Computed values

crystal  space group  case  theory  remark  result
Ti2SnN  P63/mmc  (11-20) surface, 7.8 Å film  hybrid DFT (HSE06)  -  work function 3.62 eV
B4Pd5Pt  C2  -  DFT (r2SCAN)  -  average distance between Pt and its 4 nearest neighbours 2.137 Å; average distance between Pd and its 4 nearest neighbours 2.186 Å
BaSrPt8B2  P6/mmm  -  DFT (r2SCAN)  -  DOS near E_F (about ±0.4 eV) 0.480 states/eV per atom
S4Se2TiZr2  Cm  sheet, layer number N = 1  rVV10  -  heat of formation -1.38 eV/atom
Ni2Pd2Zn3  R-3m  (10-11) surface, t_film = 7.0 Å  HSEsol  -  DOS near E_F (about ±0.2 eV) 0.342 states/eV per atom
AlCl6Co  C2  -  r2SCAN+rVV10  -  unit-cell edge length a 5.826 Å; cell parameter along the b axis 10.08 Å; c lattice constant 6.027 Å; crystallographic density D_x 2.948 g/cm³; average nearest-neighbour interatomic distance 2.257 Å; conventional-cell β 108.1 °
RuV3Zr2  P6_3/mmc  -  DFT (r2SCAN)  -  DOS near E_F (about ±0.4 eV) 0.961 states/eV per atom
AlNbO5Sr  C2/c  neutral Al vacancy, 32 atoms per supercell, pure elements as reference  rVV10  doubtful: it includes the strain energy of another functional's geometry  formation energy E_f 12.00 eV
Mg2S4SeZn3  I-4m2  (100) surface, t_film = 3.9 Å  hybrid DFT (HSE06)  -  ionization potential (IP) 6.80 eV
Cd2SeTe  Pmc2_1  -  hybrid DFT (HSE06)  -  heat of formation -0.67 eV/atom
Co2FeNi4Pt  Pmmm  Zn incorporated on the Fe sublattice, on 1 of 4 sublattice sites  DFT (r2SCAN)  doubtful: it includes the strain energy of another functional's geometry  substitution energy E_sub 0.35 eV
WCoNi2  I-4m2  neutral Co vacancy, 32-atom cell, from the pure elements  DFT (r2SCAN)  -  formation energy E_f 1.85 eV